Simulation summary

A neutral H interstitial in CaF2 (space group P-62m) (27-atom cell) was studied in r²SCAN+D3(BJ), where its total spin magnetic moment of the cell equals 1 μ_B and its largest local spin magnetic moment μ$_{spin}$ equals 0.441 μ_B.